Computed values

At the r2SCAN+rVV10 level, Ca-substituted polar orthorhombic ZrO2 with Ca on 9.38% of cation sites and 4.69% of the O sites vacant to compensate it (cell and ions relaxed to zero stress, single Zr29Ca3O61 SQS cell) (remark: not checked against measurements; the polar phase is strongly distorted) shows a calculated band gap (counting any defect levels) of 3.96 eV. According to r2SCAN+rVV10, Gd,Ga-codoped polar orthorhombic (Pca2_1) Hf0.5Zr0.5O2 with Gd on 6.25% and Ga on 6.25% of the cation sites and compensating vacancies on 3.12% of the O sites (cell and ions relaxed to zero stress, single Hf14Zr14Gd2Ga2O62 SQS cell) (remark: not checked against measurements; 4f levels left out) has a calculated band gap (counting any defect levels) of 4.21 eV. According to HSE06 on r2SCAN+rVV10 geometries, rock salt Al0.67Sc0.33N with compensating vacancies on 4.17% of the cation sites and compensating vacancies on 4.17% of the N sites (stress-free, one quasi-random Al30Sc16N46 cell) (remark: this method missed its lab check) has a calculated band gap (counting any defect levels) of 2.48 eV. At the HSE level, tetragonal (P42/nmc) ZrO2 with Cd on 9.38% of the cation sites and compensating vacancies on 4.69% of the O sites (stress-free, one quasi-random Zr29Cd3O61 cell) (remark: not checked against measurements; the tetragonal cell is distorted, and is tetragonal only on average) shows a calculated band gap (counting any defect levels) of 4.94 eV. According to HSE06 on r2SCAN+rVV10 geometries, the (100) boundary between ferroelectric domains with polarizations 180° apart in tetragonal BaTiO3 (at -2.5% biaxial strain perpendicular to the polar axis) (remark: not checked against measurements) has a calculated band gap (of a single domain, on the supercell's k-mesh) of 3.45 eV, a calculated band gap (with the walls, on the supercell's k-mesh) of 3.43 eV, a valence-band edge shift with respect to the single domain of 0.00 eV and a CBO relative to a single domain of -0.01 eV. According to HSE06 on r2SCAN+rVV10 geometries, Sm-substituted Pbca ZrO2 (antipolar orthorhombic), Sm/(all cations) = 12.5%, compensating O vacancy site fraction = 3.12% (cell and ions relaxed to zero stress, single Zr28Sm4O62 SQS cell) (remark: not checked against measurements; 4f levels left out) has a calculated band gap (counting any defect levels) of 5.23 eV. According to HSE, wurtzite-type GaN containing 2.08 at.% substitutional arsenic on an anion basis (no applied stress or strain, modeled with a Ga48N47As cell) (remark: this method missed its lab check) has a calculated band gap (counting any defect levels) of 2.62 eV. At the HSE06 on r2SCAN+rVV10 geometries level, wurtzite Zn0.67Mg0.33O:Y with 8.33% cation-site substitution and 4.17% of cation sites vacant for charge compensation (cell and ions relaxed to zero stress, single Zn26Mg16Y4O48 SQS cell) (remark: this method missed its lab check) shows a calculated band gap (counting any defect levels) of 3.17 eV.